Calculated properties

Within GGA-PBE, TiWO5 (Pmc21) (remark: doubtful: it includes the strain energy of another functional's geometry) is found to have a formation energy of -2.42 eV/atom.